With SevenNet-0 (machine-learned potential), we obtain for Rb₂TeSOF₄ (Cm, monoclinic) a highest phonon frequency at q = 0 for the cell used in the calculation of 805.5 cm⁻¹.
With DFT-PBEsol, we obtain for PbSn2Te2Se (C2) (remark: doubtful: it relaxed to a cell whose proportions differ from the given one's by over 8%) a highest phonon frequency at q = 0 for the cell used in the calculation of 124.2 cm⁻¹ and an enthalpy of mixing ΔH_mix from the Immm end members PbSn₂Te₃ and PbSn₂Se₃ of 12.57 meV per atom.